BaCO3 in R-3c was studied in PBE0, where its calculated least direct gap equals 6.75 eV and its density equals 3.84 g/cm³. As measured, BaCO3 (witherite, Pnma) has a density of 4.314 g/cm³ (X-ray cell).